Simulation summary

crystal & symmetry & system & method & result \\
\hline
ordered Ga0.5Al0.5N & P3m1, trigonal & Al_{i}^{0}, 36-atom cell & PBE & net spin moment of the cell 1 μB; largest spin moment on one atom 0.158 μB \\
ordered Sn0.25Si0.75 & C2, monoclinic & - & PBE & density of states within about 0.4 eV of the Fermi level 0.212 states/eV per atom \\
MoCrMg2O8 & Amm2, orthorhombic & - & SevenNet-l3i5 (machine-learned potential) & bulk modulus 57 GPa \\
ordered Mg0.5Zn0.5Te(11-20) slab & R3m, rhombohedral & 8.8 Å film & PW91 & electron affinity 3.42 eV \\